First-principles data

According to PBE, monoclinic Sc₃Al₂N₅ (100) (#12) (13.9 Å film) has an electron affinity (EA) of 3.52 eV.
At the r²SCAN+rVV10 level, WMoS2Se2 (Pm) shows an electron effective mass of 0.61 m₀.
According to PET-MAD-S 1.6 (machine-learned potential), the point defect Ge_Sb (site 3 of 5) in monoclinic Ga₄AlSb₅ (#8) (1 in 15) has a substitution energy of 0.52 eV.
According to PET-OMAD-S+D3(BJ) (machine-learned potential), tetragonal In₂AsSb (#115) has a V/N of 30.3 Å^3/atom.
At the MS2 level, rhombohedral CrGaO₃ (#161) shows a highest spin magnetic moment among all atomic sites of 2.845 μB.
At the LDA level, an isolated sheet of monoclinic CuTe₂Cl (#14) (1 layer) shows an E_vac − E_VBM of 5.28 eV.
At the r2SCAN level, the point defect Sn_Al (next to 1 Cu and 6 Pt) in rhombohedral Pt₃CuAl₄ (#146) (12.5% Sn) shows a lattice constant a of 6.931 angstrom, a unit-cell parameter c of 8.542 angstrom, an average distance from the impurity site to the 7 nearest atoms of 2.706 angstrom and a change in average atomic volume of 3.861 %.
At the LDA level, Y4HfZr3O14 (R-3m) (remark: doubtful: it includes the strain energy of another functional's geometry) shows a ΔE_mix vs. Fd3̄m Y₂Hf₂O₇ and Fd3̄m Y₂Zr₂O₇ of 0.239 meV per atom.